rhombohedral Ba4LuRe2O12 (R-3m) by DFT (r2SCAN) (remark: without LO-TO splitting) -> highest optical phonon frequency at Γ 835 cm⁻¹
orthorhombic SrTaO2N (strontium tantalum oxynitride) (Ima2) by DFT (r2SCAN) (remark: has imaginary modes; without LO-TO splitting) -> highest optical phonon frequency at Γ 983 cm⁻¹